Formula, Symmetry, Case, Method, Result
V5Mo2(010), "C2/m, No. 12", "V5Mo2-terminated, with V5Mo2 beneath", r2SCAN meta-GGA, out-of-plane displacement of outer vanadium atoms (positive away from the slab centre) -0.10 Å; out-of-plane displacement of outer molybdenum atoms (positive away from the slab centre) -0.03 Å
Zr5Sn3Si(0001), "P6_3/mcm, No. 193", "terminated by a half layer of Zr2Si, with Zr3Sn3 beneath", r2SCAN meta-GGA, out-of-plane displacement of outer zirconium atoms (positive away from the slab centre) -0.21 Å; out-of-plane displacement of outer silicon atoms (positive away from the slab centre) -0.31 Å
In2Se(010), "Pnnm, No. 58", "In-terminated, with Se beneath", r²SCAN+rVV10, out-of-plane displacement of outer indium atoms (positive away from the slab centre) 0.16 Å
Ba2GeP2(11-1), "P2_1/c, No. 14", "P-terminated, with Ba beneath", r²SCAN+rVV10, out-of-plane displacement of outer phosphorus atoms (positive away from the slab centre) -0.09 Å
Sr6Si2O(010), "P2_1/c, No. 14", "Sr-terminated, with Sr and Si beneath", r2SCAN meta-GGA, out-of-plane displacement of outer strontium atoms (positive away from the slab centre) -0.16 Å
Zn2SiO4(101), "I-42m, No. 121", "O-terminated, with Zn beneath", r2SCAN meta-GGA, out-of-plane displacement of outer oxygen atoms (positive away from the slab centre) -0.04 Å
SrCa2Ag2Al7(10-11), "R-3m, No. 166", "terminated by a half layer of Sr, with Al beneath", r2SCAN meta-GGA, out-of-plane displacement of outer strontium atoms (positive away from the slab centre) -0.12 Å
CaHf2Rh3, P4/mmm, "(001) surface, ending in half a plane of Ca over Rh", r2SCAN meta-GGA, out-of-plane displacement of outer calcium atoms (positive away from the slab centre) -0.28 Å
CaPt3P(201), "P4/nmm, No. 129", "P-terminated, with Pt beneath", r2SCAN meta-GGA, out-of-plane displacement of outer phosphorus atoms (positive away from the slab centre) -0.05 Å
V2WO6(100), "P4_2/mnm, No. 136", "terminated by 3 O, with V2W beneath", r²SCAN+U, out-of-plane displacement of outer oxygen atoms (positive away from the slab centre) 0.08 Å
hexagonal Sb2Te(01-11), "P-3m1, No. 164", "Te-terminated, with Sb beneath", r²SCAN+rVV10, out-of-plane displacement of outer tellurium atoms (positive away from the slab centre) 0.01 Å
LiIrB(010), "Fddd, No. 70", "terminated by a half layer of Li, with B beneath", r2SCAN meta-GGA, out-of-plane displacement of outer lithium atoms (positive away from the slab centre) 0.23 Å
Na2MnGeO4(010), "Pc, No. 7", "NaMnO-terminated, with O, O and Ge beneath", r²SCAN+U, out-of-plane displacement of outer manganese atoms (positive away from the slab centre) -0.36 Å; out-of-plane displacement of outer sodium atoms (positive away from the slab centre) 0.03 Å; out-of-plane displacement of outer oxygen atoms (positive away from the slab centre) -0.09 Å
ErFe2Si2, I4/mmm, "(101) surface, ending in half a plane of Er over Fe", r2SCAN meta-GGA, out-of-plane displacement of outer erbium atoms (positive away from the slab centre) -0.28 Å
YNiAl3(100), "Pnma, No. 62", "Al-terminated, with NiAl beneath", r2SCAN meta-GGA, out-of-plane displacement of outer aluminum atoms (positive away from the slab centre) -0.07 Å
BaMg4Sn2, P42/mnm, "(100) surface, ending in half a plane of Ba over Mg", r2SCAN meta-GGA, out-of-plane displacement of outer barium atoms (positive away from the slab centre) -0.16 Å
β-AgGaO2(010), -, "O-terminated, with AgGa beneath", r2SCAN meta-GGA, out-of-plane displacement of outer oxygen atoms (positive away from the slab centre) 0.23 Å
YP5(10-1), "P2_1/m, No. 11", "terminated by 2 P, with YP2 beneath", r2SCAN meta-GGA, out-of-plane displacement of outer phosphorus atoms (positive away from the slab centre) -0.45 Å
Ba2Sc2Bi2S, I4/mmm, "(101) surface, ending in half a plane of ScS over Ba", r²SCAN+rVV10, out-of-plane displacement of outer scandium atoms (positive away from the slab centre) -0.41 Å; out-of-plane displacement of outer sulfur atoms (positive away from the slab centre) 0.17 Å
KNaGdNbO5, P4/nmm, "(001) surface, ending in half a plane of K over O", r2SCAN meta-GGA, out-of-plane displacement of outer potassium atoms (positive away from the slab centre) -0.37 Å
MgCu2(111), "Fd-3m, No. 227", "terminated by a half layer of Cu, with Mg beneath", r2SCAN meta-GGA, out-of-plane displacement of outer copper atoms (positive away from the slab centre) -0.12 Å
YHf2Sn(001), "Cmcm, No. 63", "YHf2Sn-terminated, with YHf2Sn beneath", r2SCAN meta-GGA, out-of-plane displacement of outer yttrium atoms (positive away from the slab centre) -0.06 Å; out-of-plane displacement of outer hafnium atoms (positive away from the slab centre) -0.09 Å; out-of-plane displacement of outer tin atoms (positive away from the slab centre) 0.00 Å
cuprorivaite (CaCuSi4O10), -, "(001) surface plane, terminated by a half layer of Ca, with CuO4 beneath", r2SCAN meta-GGA, out-of-plane displacement of outer calcium atoms (positive away from the slab centre) -0.63 Å
β-OsP4(22-1), -, "terminated by 2 P, with Os3P8 beneath", r2SCAN meta-GGA, out-of-plane displacement of outer phosphorus atoms (positive away from the slab centre) 0.05 Å